Computed values

[EV93] Rb4H2O2BrCl (space group Pm): relative permittivity ε_r (electronic contribution, averaged over directions) = 2.339, isotropically averaged refractive index n(λ → ∞) = 1.530
[DFT-r2SCAN] SrZnO2 (space group Pnma): relative permittivity ε_r (electronic contribution, averaged over directions) = 3.879, isotropically averaged refractive index n(λ → ∞) = 1.970
[DFT-PBEsol] K2LaBiSe4 (space group P2/m): relative permittivity ε_r (electronic contribution, averaged over directions) = 6.896, isotropically averaged refractive index n(λ → ∞) = 2.626
[DFT-PBEsol] ordered Cd0.5Mg0.5S0.5Se0.5 (space group Pm): relative permittivity ε_r (electronic contribution, averaged over directions) = 5.487, isotropically averaged refractive index n(λ → ∞) = 2.342